First-principles data

formula, space group, case, method, result
MoCrS4, P-6m2, "As substituting for S (next to 3 Cr), 25% As", B3LYP, computed largest energy gap near the Fermi level 0.419 eV; computed HOMO-LUMO energy gap ΔEHL 0.419 eV; cell spin magnetic moment 1 μ_B; maximum atom-resolved spin moment 1.458 μ_B
ZrTiSe4, P2/m, "ultrathin sheet, 1L", PBE+D3(BJ), mean nearest-neighbour (NN) spacing 2.592 Å; thickness between the outermost atoms 3.217 Å; a-axis lattice constant 3.623 Å; unit-cell parameter b 6.273 Å